Simulation summary

Within SevenNet-l3i5 (machine-learned potential), CaCdMnO4 (space group I4mm) is found to have a mean atomic volume of 12 Å3/atom.
W2SeO9 (space group Cmmm) was studied in PBEsol (remark: doubtful), where its density of states N(E) averaged over approximately E_F ± 0.4 eV equals 0.210 states/eV per atom.